crystal, symmetry, method, result
C15H13ClN4O, P-1, r2SCAN+rVV10, 2p orbital population per C atom (occupied states) 2.7; barycentre of the filled part of the C 2p band referenced to the valence band edge Ev -4.89 eV; 1s orbital population per H atom (occupied states) 0.7; barycentre of the filled part of the H 1s band referenced to the valence band edge Ev -5.93 eV; 2p orbital population per O atom (occupied states) 4.7; barycentre of the filled part of the O 2p band referenced to the valence band edge Ev -3.79 eV
Ba2TaNb4O9, P4/mmm, DFT (r2SCAN), 5p orbital population per Ba atom (occupied states) 5.9; centroid of the occupied Ba 5p PDOS (EF = 0) -14.03 eV; 5d orbital population per Ta atom (occupied states) 2.6; centroid of the occupied Ta 5d PDOS (EF = 0) -6.31 eV; 4d orbital population per Nb atom (occupied states) 3.5; centroid of the occupied Nb 4d PDOS (EF = 0) -3.65 eV
Cu2RuGa, P4/mmm, DFT (r2SCAN), 4p orbital population per Ga atom (occupied states) 2.3; centroid of the occupied Ga 4p PDOS (EF = 0) -4.26 eV
SrCaYBiO6, P-4n2, DFT (r2SCAN), 4d orbital population per Y atom (occupied states) 1.3; barycentre of the filled part of the Y 4d band referenced to the valence band edge Ev -2.23 eV; 6s orbital population per Bi atom (occupied states) 0.9; barycentre of the filled part of the Bi 6s band referenced to the valence band edge Ev -8.13 eV; 6p orbital population per Bi atom (occupied states) 1.1; barycentre of the filled part of the Bi 6p band referenced to the valence band edge Ev -3.63 eV
Y5RuPd4, P4/mmm, DFT (r2SCAN), 4d orbital population per Y atom (occupied states) 2.0; centroid of the occupied Y 4d PDOS (EF = 0) -2.37 eV; 4d orbital population per Ru atom (occupied states) 7.5; centroid of the occupied Ru 4d PDOS (EF = 0) -1.78 eV; 4d orbital population per Pd atom (occupied states) 9.3; centroid of the occupied Pd 4d PDOS (EF = 0) -3.43 eV
Zn2Ge2AsP3, C2, DFT (r2SCAN), 3d orbital population per Zn atom (occupied states) 10; barycentre of the filled part of the Zn 3d band referenced to the valence band edge Ev -7.00 eV; 4s orbital population per Ge atom (occupied states) 1.3; barycentre of the filled part of the Ge 4s band referenced to the valence band edge Ev -9.94 eV; 4p orbital population per Ge atom (occupied states) 2.4; 4s orbital population per As atom (occupied states) 1.7
PbCeAg2Cl8, P2/m, r2SCAN+rVV10, 4d orbital population per Ag atom (occupied states) 9.9; barycentre of the filled part of the Ag 4d band referenced to the valence band edge Ev -1.99 eV; 6s orbital population per Pb atom (occupied states) 2.0; barycentre of the filled part of the Pb 6s band referenced to the valence band edge Ev -6.55 eV; 6p orbital population per Pb atom (occupied states) 1.2; 5d orbital population per Ce atom (occupied states) 1.9
C4H5NO2S2, P212121, r2SCAN+rVV10, 2p orbital population per N atom (occupied states) 3.7; barycentre of the filled part of the N 2p band referenced to the valence band edge Ev -6.49 eV; 3p orbital population per S atom (occupied states) 4.1; barycentre of the filled part of the S 3p band referenced to the valence band edge Ev -2.43 eV